Computed values

Crystal & Symmetry & Theory & Remark & Enthalpy of formation [eV atom⁻¹] \\
\hline
CsTlCu2Br4 & I222 & PET-OMAD-S (machine-learned potential) & - & -0.83 \\
YCd2 & P6/mmm & HSE06 & doubtful: it includes the strain energy of another functional's geometry & -0.38 \\
AgBiSrSe3 & Cmcm & HSE06 & - & -0.93 \\
Sc2LuF9 & R-3 & PBEsol & - & -3.91 \\
VMoS2Se2 & P-6m2 & PET-OMat-S (machine-learned potential) & doubtful: it includes the strain energy of another functional's geometry & -0.77 \\
CuLa2 & R-3m & revTPSS & doubtful: it includes the strain energy of another functional's geometry & 0.17 \\
AuBa2P & R-3m & r2SCAN & - & -1.05 \\
SnRuCa & P4/nmm & r2SCAN & - & -0.45 \\
Ta2CrRu & Fm-3m & HSE06 & - & -0.23 \\
Ti2MoGe2 & C2/m & r2SCAN & - & -0.21 \\
Pt2ZrSr & P4/mmm & HSE06 & - & -1.01 \\
NiO2 & R-3m & r2SCAN+D3(BJ) & - & -0.89 \\